Calculated properties

We ran MACE-MPA-0+D3(BJ) (machine-learned potential) on Al2Na2OSe3 (C2) (remark: without LO-TO splitting) and found that its maximum zone-center phonon frequency (no LO-TO splitting) is 756 1/cm.
When CaO2 (calcium oxide) (Immm) is calculated with HSE06, the calculated VBM–CBM gap is 4.20 eV.
We ran r2SCAN on the Hf-Zr-Ir-Pt compound Hf2ZrIr6Pt3 (C2/m) (+0.75% biaxial strain in the (001) plane) and found that its longest Zr–X distance (X = first-shell neighbor) is 2.841 Å and its strain component in the direction normal to (001) is -0.395 %.
We ran PBEsol+SOC on the Co-Ni-Cu compound CoNi3Cu2 (P2/m) and found that its density of states within about 0.2 eV of the Fermi energy is 1.116 states/eV per atom, its largest local magnetic moment (spin contribution) is 1.661 μB and its magnitude of the largest atomic orbital magnetic moment is 0.085 μB.
When Pd3Si (Pm-3m) (on the lattice of Ni3Si) is calculated with PBEsol+SOC, the density of states within about 0.2 eV of the Fermi energy is 0.257 states/eV per atom and the avg. Fermi velocity vF is 3.237 10⁵ m/s.
When the Nb-Cu compound NbCu2 (P6/mmm) is calculated with PBEsol, the volume per atom is 13.3 A^3/atom.
When CN3NbTa3 (P3m1) is calculated with PET-OMat-S (machine-learned potential), the frequency of the lowest Γ-point optical mode (negative values denote imaginary frequencies) is 90.99 1/cm.
When AsI3Zn3 (Pm) is calculated with PBEsol, the volume per atom is 30.2 A^3/atom.